Calculations on gaseous InH(OEt) (name: ethoxohydridoindium) with ωB97M-V//ωB97X-D3(BJ) yield a weight of In-centered 5p orbitals in the relaxed anion's excess-electron orbital of 42 %, a weight of In-centered 5s orbitals in the relaxed anion's excess-electron orbital of 30 %, a weight of H-centered 1s orbitals in the relaxed anion's excess-electron orbital of 21 % and an RMS radius of the excess-electron orbital in the relaxed anion of 2.1 angstrom.
Calculations on gaseous InH2(OSiMe3) (name: dihydrido(trimethylsiloxo)indium) with ωB97M-V//ωB97X-D3(BJ) yield a weight of In-centered 5p orbitals in the relaxed anion's excess-electron orbital of 59 %, a weight of In-centered 5s orbitals in the relaxed anion's excess-electron orbital of 19 %, a weight of H-centered 1s orbitals in the relaxed anion's excess-electron orbital of 13 %, a weight of O-centered 2p orbitals in the relaxed anion's excess-electron orbital of 4 %, an added-electron orbital character not attributable to occupied free-atom shells (geometry-optimized anion) of 5 % and an RMS radius of the excess-electron orbital in the relaxed anion of 2.1 angstrom.
Calculations on gaseous InH2Me (name: dihydrido(methyl)indium) with ωB97M-V//ωB97X-D3(BJ) yield a weight of In-centered 5p orbitals in the relaxed anion's excess-electron orbital of 69 %, a weight of In-centered 5s orbitals in the relaxed anion's excess-electron orbital of 14 %, a weight of H-centered 1s orbitals in the relaxed anion's excess-electron orbital of 8 %, an added-electron orbital character not attributable to occupied free-atom shells (geometry-optimized anion) of 5 % and an RMS radius of the excess-electron orbital in the relaxed anion of 2.2 angstrom.
Calculations on gaseous InH2(NMe3) (name: dihydrido(trimethylamine)indium) with ωB97M-V//ωB97X-D3(BJ) yield a weight of In-centered 5p orbitals in the relaxed anion's excess-electron orbital of 54 %, a weight of In-centered 5s orbitals in the relaxed anion's excess-electron orbital of 26 %, a weight of H-centered 1s orbitals in the relaxed anion's excess-electron orbital of 17 % and an RMS radius of the excess-electron orbital in the relaxed anion of 2.2 angstrom.
With ωB97M-V//ωB97X-D3(BJ), we obtain for gaseous InH2(NHtBu) (name: (tert-butylamido)dihydridoindium) a weight of In-centered 5p orbitals in the relaxed anion's excess-electron orbital of 56 %, a weight of In-centered 5s orbitals in the relaxed anion's excess-electron orbital of 17 %, a weight of N-centered 2p orbitals in the relaxed anion's excess-electron orbital of 10 %, a weight of H-centered 1s orbitals in the relaxed anion's excess-electron orbital of 10 %, an added-electron orbital character not attributable to occupied free-atom shells (geometry-optimized anion) of 6 % and an RMS radius of the excess-electron orbital in the relaxed anion of 2.2 angstrom.